* NaMnCrF6 in P321, at 300 K: r2SCAN+U lattice thermal conductivity (a) 2.3 W/(m K), lattice thermal conductivity (b) 2.3 W/(m K), lattice thermal conductivity (c) 1.8 W/(m K)
* GdMoO4F in P21/c, at 300 K: DFT-r2SCAN lattice thermal conductivity (a) 2.1 W/(m K), lattice thermal conductivity (b) 1.8 W/(m K), lattice thermal conductivity (c) 2.4 W/(m K)